DFT results

Within PBEsol on r2SCAN geometries, C on O's site (1.5 Å outside the electrode's outer plane; nearest its centre are C at 0.0 Å, W at 2.0 Å and W at 2.1 Å) in a stack of W(110)/monoclinic HfO$_{2}$(010)/W(110) with an excess of 5.6 O atoms nm⁻² (remark: atoms' shifts narrowly missed their lab check; one small model of the interface) is found to have an initial-state Hf 4f XPS shift produced by the defect at a single atomic site 3.6 Å from its center of -0.14 eV and an initial-state O 1s XPS shift produced by the defect at a single atomic site 3.7 Å from its center of -0.10 eV.
An O vacancy (charge -1; spin moment 1 μB; 0.8 Å into the monoclinic HfO2 from the interface; nearest its centre are Hf at 1.7 Å, Hf at 1.8 Å and O at 2.5 Å) in a stack of amorphous SiO$_{2}$ with a monoclinic HfO$_{2}$(001) overlayer was studied in PBEsol on HSE06 geometries (remark: atoms' shifts narrowly missed their lab check; one small model of the interface), where its initial-state Hf 4f XPS shift produced by the defect at a single atomic site 1.7 Å from its center equals -0.44 eV, its initial-state Hf 4f XPS shift produced by the defect at a single atomic site 1.8 Å from its center equals -0.46 eV, its initial-state O 1s XPS shift produced by the defect at a single atomic site 2.5 Å from its center equals -0.01 eV, its initial-state O 1s XPS shift produced by the defect at a single atomic site 2.8 Å from its center equals -0.09 eV, its initial-state O 1s core-electron binding energy shift (ΔCEBE) induced by the defect on one atom lying 2.9 Å from its centre, the lower in value of 2 classes at that radius equals -0.39 eV and its defect-induced O 1s BE shift without final-state effects (one atom 2.9 Å from the defect center, higher signed value of the 2 site types there) equals -0.26 eV.